Task: estimate the r2SCAN meta-GGA result for the (100) surface plane of AcOBr (space group P4/nmm, tetragonal) (6.4-Å-thick slab).
Answer: ionization energy 5.3 eV

Q: What does WC give for the (111) surface plane of Se (space group Pm-3m, cubic) (16.1-Å-thick slab)?
A: The vacuum work function is 5.1 eV.
Experiment gives Se (grey, P3121) a work function of 5.9 eV.

Q: What does DFT (PBEsol) give for a neutral Te self-interstitial (Te_i) in BaMo6Te8 (space group R-3, rhombohedral) (calculated in a cell of 30 atoms) (remark: doubtful: the average over energy may be far from the value at the Fermi level itself, and can even change the other way)?
A: The electronic density of states near the Fermi level (within about 0.4 eV) is 0.331 states/eV per atom.

Q: What does r2SCAN meta-GGA give for Si substituting for Cu in SrCuO2 (space group Cmcm) (1 in 8)?
A: The cell length a is 3.724 Å, the cell parameter along the b axis is 15.67 Å, the c is 3.962 Å, the average of the 4 shortest interatomic distances from the doping site is 1.635 Å and the relative change in volume per atom is 1.405 %.

Task: estimate the HSE06 hybrid DFT result for the (11-20) surface plane of ErTlSe2 (space group R-3m, rhombohedral) (4.1-Å-thick slab).
Answer: ionization energy 5.7 eV

Task: estimate the r2SCAN meta-GGA result for ordered Hg0.25Zn0.75S0.75Te0.125Se0.125 (space group Pm, monoclinic) (remark: doubtful: it includes the strain energy of another functional's geometry).
Answer: E_form -0.7 eV/atom

Q: What does SevenNet-l3i5 (machine-learned potential) give for a Ge dopant on a Sn site (Ge_Sn) in Sr4SnO6 (space group R-3c, rhombohedral) (substitution level 1/4)?
A: The substitution energy is -0.2 eV.

Q: What does rev-vdW-DF2 give for a Sb dopant on a Sn site (Sb_Sn) (6-fold site) in Sn3As2Se6 (space group P-3, trigonal) (substitution level 1/9)?
A: The substitution energy is 1.0 eV.

Task: estimate the r2SCAN meta-GGA result for the (010) surface plane of La6PtSe5 (space group C2/m, monoclinic) (12.8-Å-thick slab).
Answer: electronic density of states near the Fermi level (within about 0.2 eV) 0.647 states/eV per atom

Task: estimate the r2SCAN meta-GGA result for Cu substituting for Pd in CaPdRuGe2 (space group I-4m2) (1 in 5).
Answer: cell length a 4.126 Å, c 10.59 Å, average of the 4 shortest interatomic distances from the doping site 2.431 Å and relative change in volume per atom -0.676 %

Task: estimate the HSE06 hybrid DFT result for Pt4AgTe8 (space group I-4m2, tetragonal).
Answer: electronic density of states near the Fermi level (within about 0.4 eV) 0.326 states/eV per atom

Q: What does DFT-LDA give for a two-dimensional structure of NiSe2?
A: The vacuum work function is 5.1 eV.